| compound | symmetry | system | method | result |
|---|---|---|---|---|
| BaCa₃Rh₆Cu₂ | R3m | -2.4% uniaxial strain parallel to [0001] | r2SCAN meta-GGA | length of lattice vector a 5.437 angstrom; c-axis lattice parameter 24.92 angstrom; mass density 7.827 g cm⁻³; avg. NN distance rNN 2.724 angstrom; shortest bond length from Rh to its first coordination sphere 2.564 angstrom; largest Rh–ligand distance in the first coordination shell 3.164 angstrom |
| Mg₂ZnAs₂ | Ibam | -3% uniaxial strain parallel to [001] | r2SCAN meta-GGA | length of lattice vector a 6.491 angstrom; unit-cell edge length b 11.25 angstrom; c-axis lattice parameter 5.364 angstrom; mass density 4.473 g cm⁻³; avg. NN distance rNN 2.592 angstrom; shortest bond length from As to its first coordination sphere 2.533 angstrom |